Within r2SCAN, WFeIr2 in P4/mmm, No. 123 is found to have a bulk modulus of 356 GPa.

CuIn2PSe2 in I-4m2 was studied in SevenNet-0 (machine-learned potential), where its bulk modulus equals 53 GPa.

Cd5Zn2S6Se in R3m, No. 160 was studied in Stillinger-Weber (force field), where its bulk modulus equals 68 GPa.

NiAs-type AlAs in P63/mmc was studied in r2SCAN, where its bulk modulus equals 94 GPa. Experiment gives it a bulk modulus of 73 GPa (NiAs type, high-pressure phase, extrapolated to zero pressure, EDXD).

Au3Cd2AsO6 in C2/m, No. 12 was studied in MACE-MPA-0 (machine-learned potential), where its bulk modulus equals 106 GPa.

Zr2Al3 in Cmcm was studied in PET-MAD-S 1.6 (machine-learned potential), where its bulk modulus equals 105 GPa.

Ba3NbO5 in Immm was studied in MACE-MPA-0 (machine-learned potential), where its bulk modulus equals 57 GPa.

Within LDA, NiPd2Co in I4/mmm is found to have a bulk modulus of 235 GPa.